DFT results

* amorphous InGaZnO_x (In/Ga/Zn molar ratio 5/1/6), O atom (of those within 4 Å) whose 1s level changes most at an O vacancy (charge +2): LAK on r²SCAN geometries (remark: such values missed their lab check; a learned potential made the glass; some sites aren't minima in HSE06; some sites include a lasting rearrangement of the glass) size of the quadrupole coupling C_Q of ¹⁷O (mean over the 5 sites where it's bonded to 1 In, 1 Ga and 2 Zn) 2.61 MHz, size of the quadrupole coupling C_Q of ¹⁷O (mean over the 5 sites where it's bonded to 1 In and 3 Zn) 2.13 MHz
* 3C-SiC [F-43m], F on C's site, charge +3: r²SCAN + T-matrix (remark: not checked against measurements; the defect's scattering is probably a little low; a charged defect's resonance can depend on the cell's size; rough, as a distortion around the defect is nearly unstable) lowest resonant phonon-scattering frequency (sharp or broad, from the scattering phase shifts) 3.8 THz
* SiH3SiHSiH3 on NiSi(111) (Ni/Si termination) precovered by 1,4-diisopropyl-1,4-diazabutadiene at 0.6 per nm², 1.54 nm² cell, iPr-dad: 1,4-diisopropyl-1,4-diazabutadiene: rev-vdW-DF2 net Bader charge on the adsorbate -0.10 e, work function change on adsorption 0.17 eV, highest harmonic wavenumber of the adsorbate 2151 cm-1
* Si(100)-(2×1), with one F on each dimer atom, N atom (bonded to 2 C and Ta, and to Si of the surface) of intact adsorbed Ta(NMe2)5, coverage 0.85 per nm²: r²SCAN+rVV10 (remark: at best metastable, as a reacted form is lower) shortest bond length N-C 1.47 Å, longest bond length N-C 1.49 Å, bond length N-Ta 2.38 Å, bond length N-Si (to the surface) 1.88 Å, height above the adsorbate-free surface's top heavy atom 0.3 Å
* reaction SiH4* → SiH3* + H* on Si-terminated CoSi2(111) precovered with 2.7 Me-amd per nm², 1.49 nm² cell, Me-amd: N,N'-dimethylacetamidinate: harmonic transition-state theory on RPBE//rev-vdW-DF2 (remark: the layer rearranges into a lower form than its reference; the layer has a lower arrangement that the search missed; counts from the reactant's rearranged layer) log10 of the backward rate constant in s⁻¹ (300 °C, per site at unit coverages) -4.6
* AbbA BccB-stacked GaSe-type Ga2SSe bilayer, upper layer Se-Ga-Ga-S and lower layer S-Ga-Ga-Se from the bottom, stacking listed bottom to top, anions in uppercase: HSE06 on r²SCAN+rVV10 geometries (remark: not checked against measurements) mean electrostatic potential at the upper layer's atoms minus the lower's -15.5 mV
* reaction TiCp2* + H* → Ti(Cp)* + CpH* on Si/Ti-terminated Ti5Si3(0001): rev-vdW-DF2 (remark: this method missed its lab check; the program warned about an electronic state; the saddle is only one stage's, and another may be higher; a much lower path may exist; DFT didn't follow the whole path) activation barrier from the separately adsorbed reactants 2.11 eV
* Ge substituting for Rh at the Σ3 (111)[1-10] symmetric tilt grain boundary in CsCl-type RhAl, most stable site, one solute atom per 0.61 nm²: r²SCAN shortest Ge-Rh distance from the solute 2.51 Å, shortest Ge-Al distance from the solute 2.62 Å, Voronoi volume of the Ge solute 15.0 Å³
* the aqueous cleavage of the Ta-O bond of TaO(OH)2-OTaO(OH)2 (a cluster model of Ta2O5) by OH⁻, 2 further explicit waters, etchant at 1 mol/L, hydrolysis: r²SCAN-D4/SMD//B3LYP-D4 (remark: this method missed its lab check; rough, as its top isn't a saddle; the metal has fewer neighbors than in many solids, so may react far more easily than its film; the metal may hold too few waters; ωB97M-V's barriers on metals are below measured ones; forms with a further bridge, which can be much lower, were left out) Gibbs energy barrier at 25 °C (largest rise from the reactants or any minimum reached first) 44.9 kJ/mol, log10 of the Eyring rate per bond in s⁻¹ (25 °C, 1 mol/L of etchant) 4.9
* amorphous Ga-Zn oxide (Ga:Zn = 1:1), Zn atom (bonded to 4 O at 1.91 to 2.04 Å), defect-free, quenched sample 7: HSE06 on r²SCAN geometries (remark: such values missed their lab check; a learned potential made the glass) quadrupole coupling C_Q of ⁶⁷Zn 21.3 MHz
* hafnium zirconate [Pc], Fe on the Hf site (Fe_{Hf}), overall spin moment 4 μB when the defect charge is +2, 5 μB when it is +1, metastable arrangement when it is +2: r²SCAN (remark: the same atoms are lower as another defect; may be a broken-symmetry spin state; the spin is unsure; the host itself traps this carrier about as well; this method missed its lab check) transition level above valence band (+2/+1) 0.49 eV, transition level below conduction band (+2/+1) 3.98 eV
* rhombohedral dibismuth triselenide [R-3m], I on the Se site (I_{Se}), Wyckoff position 6c, 3-fold coordinated by Bi, mean distance 2.85 Å, elemental reservoirs: r²SCAN+rVV10 with HSE06 band edges (remark: not checked against measurements) formation energy with Fermi level in mid gap -0.04 eV, most stable charge with Fermi level in mid gap 1 e
* wet-etch step in which H3PO4 in water breaks the Sn-O bond of the SnO2 cluster model Sn(OH)F2-OSn(OH)3, 1 M etchant, 3 more waters treated explicitly, bond from the metal to the incoming group forms first: ωB97M-V/C-PCM//B3LYP-D4 (remark: this method missed its lab check; no saddle was found, so a constrained structure stands in for it; includes the metal's uptake of water; the metal may hold too few waters; forms with a further bridge, which can be much lower, were left out) Gibbs energy of the second transition state relative to the separated reactants (Sn-O breaks, 25 °C) -112.5 kJ/mol
* adsorbate-free Co(0001) surface, ordered monolayer of the alkyne C20H38 (R-C≡CH → RCC* + ½ H2, R = octadecyl), 5.44 molecules/nm², 2 per cell: optB88-vdW on rev-vdW-DF2 geometries (remark: not checked against measurements; noisy by about 0.05 eV) work function of the uncoated surface 5.24 eV
* an N dangling bond (backed by three Ga) with Se in place of the N near the interface of SiO2 on the polar faces of GaN, 1.0 Å into the GaN from interface 2, the N face, (000-1), of GaN against SiO2: HSE (remark: one site in one model; this method missed its lab check) isotropic Se-77 hyperfine coupling of the atom with the most spin (charge state +1) 595.8 MHz
* Nb in place of one Cu atom 1.0 Å below the Al-terminated θ-CuAl2(001) surface: rev-vdW-DF2 (remark: this method missed its lab check on pure metals) substitution energy (Nb taken from solid Nb, Cu returned to solid Cu) 0.91 eV